DFT results

CoSi2 (#225), Cd_Si defect by r²SCAN (remark: not checked against measurements) -> Cd impurity formation energy, referenced to bulk Cd and bulk Si 2.72 eV
AuAl2 (#225), Bi_Au defect by RPBE on r²SCAN geometries (remark: not checked against measurements) -> Bi impurity formation energy, referenced to bulk Bi and bulk Au 2.86 eV
amorphous-phase InGaZnO4, one Ar atom, most stable site in a single supercell, center 2.1 Å from the nearest unperturbed host atom, shortest guest–host distance d(Ar–O) = 2.70 Å by rev-vdW-DF2 on r²SCAN+rVV10 geometries (remark: not checked against measurements; a learned potential made the glass; bonds of the glass change) -> binding energy of the dissolved species in the host (free gas as zero, negative if bound) 1.90 eV
Pd2Si (#189), one C atom captured by the Pd monovacancy, most stable inequivalent Pd site, C with 2 Si + 2 Pd neighbours, including the vacancy formation energy, diamond as C reference, Pd removed to elemental Pd by PBEsol on rescaled r²SCAN geometries (remark: not checked against measurements) -> dissolution energy neglecting zero-point vibrations 4.15 eV